Computed values

Q: What does rigid-ion Morse (force field) give for SrCaTi$_{2}$O$_{6}$ (space group Fm-3m)?
A: The volume is 11.7 Å³ per atom.

Task: estimate the DFT-r2SCAN result for ThCoAu (space group P6$_{3}$/mmc).
Answer: volume 21.3 Å³ per atom